compound & symmetry & system & theory & remark & electron affinity (EA) [eV] & experiment \\
\hline
PbSn$_4$Se$_5$(100) & No. 139 & 4.2 Å thick film & HSE03 & - & 3.39 & - \\
KCaCO$_3$F(11$\bar{2}$0) & No. 187 & 12.9 Å thick film & vdW-DF-cx & - & 1.34 & - \\
InGaS$_3$(010) & No. 9 & 6.7 Å thick film & HSE06@PBE & - & 4.46 & - \\
GeSiO$_4$(100) & No. 65 & 9.2 Å thick film & HSE06@PBE & - & 4.98 & - \\
zinc-blende SnGe(110) & - & 10.8-Å-thick slab passivated with hydrogen & GGA-PBE & - & 4.19 & - \\
Pb2SeTe & R-3m & (11-20) surface, 9.0 Å film & DFT-LDA & - & 4.10 & - \\
Zn$_2$STe(11$\bar{2}$0) & No. 156 & 4.0 Å thick film & r2SCAN+D3(BJ) & - & 2.67 & - \\
B2 KCl & Pm-3m & (110) surface, 10.8 Å film & GGA-PBE & - & 1.36 & KCl (Fm-3m): electron affinity 0.4 eV \\
HfS$_3$ & - & atomically thin sheet & HSE03 & - & 4.66 & - \\
ScHgGaO$_4$(11$\bar{2}$0) & No. 160 & 8.3 Å thick film & GGA-PBEsol & - & 4.58 & - \\
InAl$_2$As$_2$Sb(010) & No. 44 & 8.5 Å thick film & r2SCAN+D3(BJ) & - & 4.10 & - \\
InGaAsSb(11$\bar{2}$0) & No. 156 & 6.4 Å thick film & DFT-LDA & - & 4.81 & - \\
thenardite (Na$_2$SO$_4$) & - & (001) surface, 12.5 Å thick film & GGA-PBE & - & 2.26 & - \\
SnSSe & No. 8 & atomically thin sheet, 2 ML & PBEsol+D3(BJ) & doubtful & 5.20 & - \\
1T-HfS$_2$ & - & atomically thin sheet, 5 ML & PBE+D3(BJ) & - & 5.23 & - \\
ZnSb2O6 & P42/mnm & (001) surface, 18.7 Å film & PBE+D3 & - & 6.32 & - \\
CdI2-type NiO$_2$ & - & atomically thin sheet, 2 ML & DFT-LDA & - & 7.53 & - \\
InGa$_4$As$_5$(100) & No. 82 & 4.6 Å thick film & r²SCAN & - & 4.25 & - \\
2H-SnS2 & P-3m1 & sheet, 2 layers & PBE+D3 & - & 5.60 & SnS2 (P-3m1): electron affinity 4.16 eV (single crystal, 300 K, slight surface contamination, possible band bending, XPS and IPES) \\
Bi$_2$Sb$_2$Se$_3$Te$_3$ & No. 12 & atomically thin sheet, 1 ML & HSE06@PBE & - & 4.35 & - \\
ZnP$_2$ & - & (001) surface slab, thickness ≈ 14 Å, Sb substituted for the outermost P & revTPSS & - & 3.10 & - \\
LaLuO3 & P3m1 & (11-20) surface, 3.8 Å film & HSE06@PBE & - & 1.36 & - \\
Mg5ZnO6 & C2/m & (100) surface, 6.3 Å film & GGA-PBE & - & 2.09 & - \\
epsilon-GaSe & - & atomically thin sheet, 3 ML & HSE06@PBE & - & 3.75 & GaSe (phase not stated): electron affinity 3.35 eV \\
SnGeSi(001) & No. 12 & 10.6-Å-thick slab passivated with hydrogen & PBE+D3(BJ) & - & 3.83 & - \\
orthorhombic BiF$_3$(010) & - & 3.6 Å thick film & GGA-PBEsol & - & 4.01 & - \\
HfZrO$_4$(010) & No. 7 & 15.1 Å thick film & HSE06@PBE & - & 2.92 & - \\
wurtzite BP(11$\bar{2}$0) & - & 6.3 Å thick film & RPBE & - & 4.21 & - \\
WMoS$_4$ & - & atomically thin sheet & GGA-PBE & - & 4.14 & - \\
ScInN2 & I41/amd & (001) surface, 4.5 Å film & GGA-PBEsol & - & 3.80 & - \\
BiSb & - & (11$\bar{2}$0) surface slab, thickness ≈ 9 Å, As substituted for the outermost Sb & GGA-PBE & - & 4.27 & - \\
Al$_2$PAs(11$\bar{2}$0) & No. 156 & 6.0 Å thick film & GGA-PBE & - & 4.46 & - \\